With r2SCAN, we obtain for Ni substituting for Pd (9-fold site) in CaPd4Al6 (P-6m2) (1 in 12) an energy of substitution of 0.30 eV. Calculations on Au substituting for Ir in CaIrP (P213) (1 in 8) with HSE06 yield a mean density of states in a window of roughly ±0.4 eV centred on EF of 0.224 states/eV per atom.